- Al3Sc [Pm-3m], self-supporting film (orientation (110), thickness 0.43 nm), 3 atomic planes, top and bottom surfaces terminated by aluminum: RPBE on rescaled r²SCAN geometries (remark: not checked against measurements) energy per atom relative to the bulk crystal at 0 K (excess atoms referenced to Al metal) 0.578 eV per atom, excess energy per unit nominal surface area at 0 K with metallic aluminum as the reference for surplus atoms 1.15 J/m²